Computed values

Compound, Space group, System, Functional, Remark, Result
Mo, Im-3m, "Ti-O pair (Ti on Mo's site and interstitial O), 108-site supercell", RPBE on rescaled r2SCAN geometries, not checked against measurements, "binding energy (of the most stable configuration found, positive if they attract) 0.765 eV"
individual V atom on a free-standing 1H-MoS2 membrane with a defect cut from its upper face by removing one Mo and three S atoms bonded to it, -, -, rev-vdW-DF2 on r2SCAN+rVV10 geometries, the same calculation in r2SCAN+rVV10 missed its lab check, "binding energy (at its deepest site, against the free atom, positive if bound) 6.94 eV; energy relative to an adatom on the pristine sheet (at its deepest site) -4.29 eV"
one Nb atom on free-standing graphene with a single C vacancy, -, -, r2SCAN+rVV10, this method missed its lab check, "binding energy (at its deepest site, against the free atom, positive if bound) 7.97 eV; energy relative to the free atom (at the transition state for passing through) -3.86 eV; energy relative to bulk Nb (at its deepest site) -1.20 eV; energy relative to bulk Nb (at the transition state for passing through) 2.90 eV; energy relative to an adatom on the pristine sheet (at its deepest site) -6.72 eV; energy relative to an adatom on the pristine sheet (at the transition state for passing through) -2.62 eV"
single Fe atom on freestanding pristine monolayer 1H-MoSe2, -, -, RPBE on r2SCAN+rVV10 geometries, the same calculation in r2SCAN+rVV10 missed its lab check, "binding energy (at its deepest site, against the free atom, positive if bound) 1.17 eV; energy relative to the free atom (at the transition state for passing through) -0.36 eV"
Al adatom on substrate-free graphene with a V_2 (divacancy) defect, -, -, r2SCAN+rVV10, this method missed its lab check, "binding energy (at its deepest site, against the free atom, positive if bound) 5.77 eV; energy relative to the free atom (at the transition state for passing through) -2.01 eV; energy relative to bulk Al (at its deepest site) -2.03 eV; energy relative to bulk Al (at the transition state for passing through) 1.73 eV; energy relative to an adatom on the pristine sheet (at its deepest site) -4.69 eV; energy relative to an adatom on the pristine sheet (at the transition state for passing through) -0.93 eV"
cubic Al, "Fm-3m, #225", "Si_Al + H_i defect complex, cell with 108 lattice sites, defect–defect distance 4.36 Å, 1 bridging host atom, H 4-fold coordinated to Al", RPBE on rescaled r2SCAN geometries, "not checked against measurements; takes r2SCAN's k-mesh correction, which is too large for this functional", binding energy (positive if they attract) 0.003 eV
single Ni atom on freestanding pristine monolayer 1T-ZrS2, -, -, HSE06+rVV10 on r2SCAN+rVV10 geometries, the same calculation in r2SCAN+rVV10 missed its lab check, "binding energy (at its deepest site, against the free atom, positive if bound) 3.58 eV; energy relative to the free atom (at the transition state for passing through) -1.09 eV"
cubic Ir, "Fm-3m, #225", "Ti_Ir + C_i defect complex, 108-atom host supercell", RPBE on rescaled r2SCAN geometries, "not checked against measurements; the interaction reaches far, so further shells and periodic images may matter", "binding energy (of the most stable configuration found, positive if they attract) 0.275 eV"
one Al atom adsorbed on 6% biaxially tensile-strained free-standing pristine monolayer 1H-MoS2, -, -, rev-vdW-DF2 on r2SCAN+rVV10 geometries, the same calculation in r2SCAN+rVV10 missed its lab check, "binding energy (at its deepest site, against the free atom, positive if bound) 2.31 eV; energy relative to the free atom (at the transition state for passing through) -0.56 eV"
one Cr atom on free-standing graphene with a V_1 defect (single C vacancy), -, -, RPBE on r2SCAN+rVV10 geometries, the same calculation in r2SCAN+rVV10 missed its lab check, "binding energy (at its deepest site, against the free atom, positive if bound) 5.63 eV; energy relative to the free atom (at the transition state for passing through) -2.40 eV; energy relative to an adatom on the pristine sheet (at its deepest site) -5.68 eV; energy relative to an adatom on the pristine sheet (at the transition state for passing through) -2.45 eV"
"isolated V atom on substrate-free 1H-TaS2 single layer with a through-thickness S divacancy, one S atom missing from each face at the same lateral site", -, -, rev-vdW-DF2, the same calculation in r2SCAN+rVV10 missed its lab check, "binding energy (at its deepest site, against the free atom, positive if bound) 5.06 eV; energy relative to the free atom (at the transition state for passing through) -3.05 eV; energy relative to bulk V (at its deepest site) 0.50 eV; energy relative to bulk V (at the transition state for passing through) 2.52 eV; energy relative to an adatom on the pristine sheet (at its deepest site) 0.41 eV; energy relative to an adatom on the pristine sheet (at the transition state for passing through) 2.42 eV"
Sn on free-standing graphene with an O_4 divacancy (O substituting rim carbons), -, -, HSE06+rVV10 on r2SCAN+rVV10 geometries, the same calculation in r2SCAN+rVV10 missed its lab check, "binding energy (at its deepest site, against the free atom, positive if bound) 1.03 eV; energy relative to the free atom (at the transition state for passing through) 0.89 eV; energy relative to an adatom on the pristine sheet (at its deepest site) -0.58 eV; energy relative to an adatom on the pristine sheet (at the transition state for passing through) 1.35 eV"
"one Ni atom on free-standing monolayer 1H-MoS2 with two S vacancies, one in each face and as close as they can be, at 6% biaxial tension", -, -, r2SCAN+rVV10, this method missed its lab check, "binding energy (at its deepest site, against the free atom, positive if bound) 5.13 eV; energy relative to bulk Ni (at its deepest site) -0.28 eV; energy relative to an adatom on the pristine sheet (at its deepest site) -1.56 eV"
Ca adatom on substrate-free graphene with a V_2 (divacancy) defect, -, -, rev-vdW-DF2 on r2SCAN+rVV10 geometries, the same calculation in r2SCAN+rVV10 missed its lab check, "binding energy (at its deepest site, against the free atom, positive if bound) 2.86 eV; energy relative to the free atom (at the transition state for passing through) 0.39 eV; energy relative to an adatom on the pristine sheet (at its deepest site) -1.95 eV; energy relative to an adatom on the pristine sheet (at the transition state for passing through) 1.31 eV"
one Cs atom on free-standing pristine graphene, -, -, RPBE on r2SCAN+rVV10 geometries, the same calculation in r2SCAN+rVV10 missed its lab check, "binding energy (at its deepest site, against the free atom, positive if bound) 1.10 eV; energy relative to the free atom (at the transition state for passing through) 17.00 eV"
single V atom on freestanding 1H-NbS2 monolayer with one S vacancy in the top S layer, -, -, rev-vdW-DF2, the same calculation in r2SCAN+rVV10 missed its lab check, "binding energy (at its deepest site, against the free atom, positive if bound) 5.27 eV; energy relative to the free atom (at the transition state for passing through) -3.42 eV; energy relative to bulk V (at its deepest site) 0.29 eV; energy relative to bulk V (at the transition state for passing through) 2.14 eV; energy relative to an adatom on the pristine sheet (at its deepest site) 0.64 eV; energy relative to an adatom on the pristine sheet (at the transition state for passing through) 2.49 eV"